{"formula": "Ir5Mo4Mg", "sg": "P4/mmm, No. 123", "xc": "HSE03", "calculated Eg [eV]": 0.00}
{"formula": "RuB (1 1 0) surface", "sg": "I41md, No. 109", "case": "5.0-Å-thick slab", "xc": "HSE06 hybrid DFT", "work function Φ [eV]": 4.69}
{"formula": "Nb5Ta4Hf (1 0 1) surface", "sg": "P4/mmm, No. 123", "case": "9.7-Å-thick slab", "xc": "rev-vdW-DF2", "calculated Eg [eV]": 0.00}
{"formula": "Zr3GeO8", "sg": "I-42m, No. 121", "xc": "DD-r²SCANH", "calculated maximum gap around the Fermi energy [eV]": 6.484, "calculated HOMO-LUMO energy gap ΔEHL [eV]": 6.484}
{"formula": "Zn4Pd2Y (1 0 0) surface", "sg": "P42/mnm, No. 136", "case": "7.3-Å-thick slab", "xc": "optB88-vdW", "remark": "doubtful: it includes the strain energy of another functional's geometry", "surface formation energy [J m⁻²]": 1.47}
{"formula": "Nb12Ti2Ta", "sg": "I4/m, No. 87", "xc": "SevenNet-0 (machine-learned potential)", "compression modulus [GPa]": 165}
{"formula": "Ga2SSe2 (0 1 0) surface", "sg": "Cm, No. 8", "case": "7.5-Å-thick slab", "xc": "PET-OMat-S+D3(BJ) (machine-learned potential)", "surface formation energy [J m⁻²]": 0.51}
{"formula": "HfCu2Se2Te", "sg": "C2/m, No. 12", "xc": "PET-OMat-S (machine-learned potential)", "wavenumber of the lowest-lying optical phonon at the Brillouin zone centre (negative if imaginary) [cm-1]": 41.43}
{"formula": "δ-MoN", "sg": "P63mc, No. 186", "case": "La dopant on a Mo site (La(Mo)) (site 1 of 2), on 1 of 16 sublattice sites", "xc": "DFT (PBEsol)", "DOS near EF (about ±0.4 eV) [states/eV per atom]": 0.461}
{"formula": "Ga3Pt4YLa2", "sg": "C222, No. 21", "case": "Ge dopant on a Ga site (Ge(Ga)) (8-fold site), on 1 of 9 sublattice sites", "xc": "DFT (PBEsol)", "substitution energy E_sub [eV]": -0.17}
{"formula": "Ga2In4AsSb5", "sg": "P3m1, No. 156", "case": "Pb dopant on an In site (Pb(In)) (site 2 of 4), on 1 of 12 sublattice sites", "xc": "HSE06 hybrid DFT", "remark": "doubtful: it includes the strain energy of another functional's geometry", "substitution energy E_sub [eV]": 1.12}
{"formula": "AgBi2O3F", "sg": "P21/m", "case": "(010) surface, 3.5 Å film", "xc": "r2SCAN meta-GGA", "surface formation energy [J m⁻²]": 0.32}
{"formula": "KInO2", "sg": "P63/mmc", "case": "(11-20) surface, 8.3 Å film", "xc": "HISS", "ionization potential [eV]": 5.37}
{"formula": "CuBa2PoO6", "sg": "Fm-3m, No. 225", "case": "P dopant on a Po site (P(Po)), on 1 of 4 sublattice sites", "xc": "r2SCAN meta-GGA", "lattice constant a [Å]": 8.192, "⟨d⟩ from the doped site to its 6 NNs [Å]": 1.709, "lattice volume change on a per-atom basis [%]": -2.461}
{"formula": "Si4C3Ge (1 1 0) surface", "sg": "Pmc21, No. 26", "case": "8.6-Å-thick slab", "xc": "EV93", "ionization potential [eV]": 4.88}
{"formula": "CoAuF6", "case": "2D form", "xc": "HSE06 hybrid DFT", "lattice constant a [Å]": 4.837, "b-axis lattice constant [Å]": 5.527, "z_max − z_min of the atomic positions [Å]": 2.991}